Simulation summary

* TiVB4 (P6/mmm): DFT (PBEsol) phonon-limited electrical resistivity at 300 K in the lowest-resistivity direction 7.13 micro-ohm cm, ratio of the largest to the smallest principal resistivity 1.14, resistivity due to phonon scattering at 77 K, calculated with Ziman's formula 0.27 micro-ohm cm, relative temperature coefficient of the electron-phonon resistivity, d(ln ρ)/dT, at 300 K 0.51 % per K, τ$_{Drude}$(300 K) 20.8 fs, ħω_p (PBEsol) 5.62 eV